F on a fourfold site next to Ge and Mg in ZrO2 at a relative chemical potential Δμ(O) of −3 eV
functional: VASP (HSE06 single points, Freysoldt)
remark: Fermi level 2 eV below the conduction edge
formation energy: 1.62 eV

threefold vacancy beside Sr in polar HfO2 at Δμ(O) = −4.5 eV
functional: VASP (PBEsol, Makov-Payne)
remark: Fermi level 2 eV below the conduction edge
formation energy: 1.70 eV

Cl on a fourfold site next to Ti and Si in Y2O3 at a relative chemical potential Δμ(O) of −4 eV
functional: our DFT code (r2SCAN, Freysoldt)
remark: Fermi level 2 eV below the conduction edge
formation energy: 1.46 eV